First-principles data

| Compound | Symmetry | System | Method | Remark | Result |
|---|---|---|---|---|---|
| hexagonal lanthanum oxide | - | yttrium replacing lanthanum complexed with yttrium replacing lanthanum (YLa–YLa), -1 charge state, S = 1/2, symmetry close to C1 | HSE06 | the defect's images may have set the spin's place | total spin population on the La atoms 0.47 electrons; total spin population on the O atoms 0.48 electrons; total spin population on the Y atoms 0.05 electrons |
| a free-standing (001) film of 6 cation layers cut from monoclinic (P21/c) Hf0.5Zr0.5O2 | - | Hf and Zr in alternate planes, 2×1 cell, bare, doped with 2 Gd for Hf and 1 O vacancy per 53 Å² cell, dopants in the outermost cation layer at the face with the lower vacuum level before doping | PBEsol on r²SCAN+rVV10 geometries | the same calculation in r2SCAN+rVV10 missed its lab check | E_seg relative to the slab center (negative favors segregation) -0.790 eV per Gd |
| C | Fd-3m | Mg on C's site next to interstitial H, charge +1, spin 1, about C3v symmetry | DD-PBE0 on HSE06 geometries | - | total spin population on the C atoms 1.86 electrons; total spin population on the H atoms 0.04 electrons; total spin population on the Mg atoms 0.10 electrons |
| a single W adatom on Si(100)-(2×1), with one H on each dimer atom | - | - | rev-vdW-DF2 | the same calculation in r2SCAN+rVV10 missed its lab check on barriers; the adatom is metastable, as it's lower once it enters or rearranges the surface; it may sink or react before it hops; it lies within the top layers, so is no ordinary adatom; it has partly or wholly broken a bond of the surface; assumes that the spin changes freely along the path | minimum activation energy for surface diffusion by hopping 1.114 eV |
| copper | Fm-3m | periodically ordered alloy containing 1 Rh_Cu per 16 Cu lattice sites, Cu15Rh (neutral, Im-3m), loaded in tension along [110] with the transverse and shear stresses relaxed | PBEsol | - | σ_true at 10% tensile strain 5.16 GPa |
| SiO2 on the polar planes of SiC (4H polytype) | - | O vacancy with added 2 H (charge +2; 1.2 Å into the amorphous SiO2 from the interface at the Si face (0001) of 4H-SiC; nearest its centre are O at 1.2 Å, O at 2.1 Å and Si at 2.2 Å) in a stack | PBEsol on HSE06 geometries | atoms' shifts narrowly missed their lab check; one small model of the interface; the passivant doesn't stay bonded at the defect | defect-induced O 1s core-level binding-energy shift without final-state effects, for an individual atom 3.2 Å from the defect centre 1.67 eV; defect-induced Si 2p core-level binding-energy shift without final-state effects, for an individual atom 3.3 Å from the defect centre 1.61 eV; defect-induced O 1s core-level binding-energy shift without final-state effects, for an individual atom 3.4 Å from the defect centre 0.77 eV; defect-induced C 1s core-level binding-energy shift without final-state effects, for an individual atom 3.7 Å from the defect centre 0.50 eV; initial-state contribution to the defect-induced O 1s binding-energy shift ΔE_B of an individual atom 3.8 Å from the defect center (algebraically lower of 2 distinct shifts at that distance) 0.65 eV; change in O 1s binding energy on introducing the defect (initial-state model, single atom, higher in value of 2 kinds of site 3.8 Å from the defect centre) 1.20 eV |
| alpha-alumina | - | zinc replacing aluminum complexed with a hydrogen interstitial defect (Zn_Al–H_i), spin state with total moment 0 μB for defect charge 0 and 1 μB for defect charge -1, metastable form of the defect at charge 0 | HISS | one charge is never the lowest (negative U); one vibration describes it poorly; from an extrapolated curve; such barriers missed their lab check, and real ones can be far lower | height of the crossing point above the initial-state minimum in the configuration coordinate diagram, electron capture at q = 0 0.42 eV; Marcus electron-capture barrier, q = 0 0.24 eV |
| the reactant complex of the gas-phase ligand exchange WH2Br3 + BH3 → WH3Br2 + BH2Br | - | doublet | ωB97X-D3(BJ) | - | B–Br separation for the bond created by the reaction 3.69 Å; bond order (Mayer) of the B–Br bond formed on going from reactants to products 0.00 |
| HZO | P-1 | lanthanum replacing zirconium (LaZr), atomically ordered alloy, growth limit most favourable to defect formation, lanthanum and zirconium chemical potentials of -8.08 and -9.04 eV, respectively, measured from the elements | r²SCAN with HSE06 band edges | not checked against measurements | formation energy at the VBM for charge state +1 2.23 eV |
| molybdenum disilicide | I4/mmm | (001) cleavage through a layer of substitutional S on Si sites, C11b structure, S sheet of 2.44 nm⁻² or 1 per 4 primitive surface cells, uncharged cell, fracture plane between atomic layers spaced 1.33 Å, Si outermost on each face | RPBE on rescaled r²SCAN geometries | not checked against measurements | E_seg per S atom (bulk → relaxed cleavage surface, negative values weaken cohesion) -2.33 eV; relative change in relaxed cleavage energy compared with the pristine crystal -20.5 %; ideal work of separation to form two relaxed surfaces 3.45 J m-2 |
| reaction Ir(cod)(Cp)* + O* → Ir(Cp)* + cyclo[CH(O)CH2CH2CHCHCH2CH2CH]* on Ir(211) | - | cod: 1,5-cyclooctadiene | harmonic transition-state theory on optB88-vdW//rev-vdW-DF2 | the same calculation in rev-vdW-DF2 missed its lab check on barriers; the saddle is only one stage's, and another may be higher; the barrier may be far too high, as the path may not begin at the reactant's lowest pose; DFT didn't follow the whole path | 300 °C reverse rate constant per site at unit coverages, log10(k/s⁻¹) -22.8 |
| the reaction Zn(C2H5)2* → Zn(C2H5)* + C2H5* on Co(0001) | - | - | optB88-vdW//rev-vdW-DF2 | the same calculation in rev-vdW-DF2 missed its lab check; it probably has a faster way to split; no saddle, as the path falls straight to the products; a reactant or product has no intact minimum | apparent barrier along the proposed path, referenced to the gas-phase reactant -0.80 eV |
| amorphous In-Ga-Zn oxide (In:Ga:Zn = 1:4:1) | - | O atom (bonded to 2 In and 1 Ga at 1.81 to 2.22 Å), defect-free, quenched sample 3 | LAK on r²SCAN geometries | such values missed their lab check; a learned potential made the glass | ¹⁷O NMR quadrupolar coupling parameter C_Q 4.06 MHz |
| amorphous In-Zn oxide (In:Zn = 1:5) | - | O atom (bonded to 3 Zn; to 4 Zn without the defect; 2.97 Å from the defect) at an O vacancy holding two H (charge 0; as two H on metals; the missing O was bonded to 4 Zn; nearest metals Zn at 1.7 Å, Zn at 2.0 Å, Zn at 2.1 Å, Zn at 2.6 Å and In at 3.1 Å) | r2SCAN | such values missed their lab check; a learned potential made the glass | ¹⁷O NMR quadrupolar coupling parameter C_Q 3.42 MHz; asymmetry parameter of the nuclear quadrupole interaction 0.35 |
| non-crystalline In–Ga–Zn oxide with [In]:[Ga]:[Zn] = 4:1:1 | - | Ga atom (bonded to 5 O; 2.64 Å from the defect) at an O vacancy holding one H (charge -1; as H on metal; the missing O was bonded to 3 In and 1 Zn; nearest metals In at 1.9 Å, Zn at 2.2 Å, In at 2.3 Å, In at 2.5 Å and Ga at 3.2 Å) | r2SCAN | such values missed their lab check; a learned potential made the glass; it may ionize in a larger cell; metals trap two of the electrons, and in HSE06 such forms are almost never as stable as charge +1 | nuclear quadrupole coupling constant C_Q of ⁷¹Ga 23.4 MHz; asymmetry parameter of the nuclear quadrupole interaction 0.20 |
| boron nitride | F-43m | carbon replacing boron complexed with a boron vacancy (CB–VB), charge -1, Cs symmetry, atom: the defect's C, with 4 N as neighbours | r2SCAN | - | Einstein wavenumber ν̃_E in the stiffest direction with the remaining atoms held fixed 1034 cm-1; Einstein wavenumber along the intermediate principal axis (all other atoms fixed) 922 cm-1; Einstein-oscillator wavenumber ν̃_E for one atom vibrating along its axis of smallest force constant in an otherwise rigid lattice 823 cm-1 |